gas-phase reaction Al(iBu)Cl2 → AlHCl2 + Me2C=CH2 by r2SCAN-D4//PBE0-D3(BJ) (remark: not checked against measurements) → heat of reaction at 298 K (ΔH, negative if exothermic) 115.3 kJ/mol
gas-phase reaction tmeda → 2 CH3N(CH2)CH3, tmeda: tetramethylethylenediamine by RPBE//PBE0-D3(BJ) (remark: not checked against measurements) → ΔH$_{rxn}$ at 298 K 223.6 kJ/mol
gas-phase reaction W(NtBu)2(OiPr)2 → W(NtBu)2(OH)(OiPr) + propene by ωB97M(2)//PBE0-D3(BJ) (remark: not checked against measurements) → heat of reaction at 298 K (ΔH, negative if exothermic) 76.9 kJ/mol
gas-phase reaction MoOCl4 + NH3 → MoOCl3(NH2) + HCl by ωB97M(2)//PBE0-D3(BJ) (remark: not checked against measurements) → heat of reaction at 298 K (ΔH, negative if exothermic) 18.9 kJ/mol